DFT results

When RuSi (space group Pm-3m) (0.2 at.% excess Ru) is calculated with r2SCAN + dilute-defect thermodynamics (remark: this method missed its lab check on diffusion in compounds; a lower path may exist), the Q$_{eff}$ (300 °C, Ru interstitial, formation + migration) is 8.51 eV and the Q$_{eff}$ (300 °C, Si interstitial, formation + migration) is 7.01 eV.